DFT results

We ran HSE06 on a Be atom occupying a Ge lattice site (Be(Ge)) in zinc blende GeSi (ordered model, q = -2) (remark: from a small supercell, whose images affect the defect strongly) and found that its Be–Si distance to the 4 nearest Si neighbors is 2.21 Å and its spring constant along the Be–Si axis for each of the 4 nearest Si atoms is 5.9 eV/Å².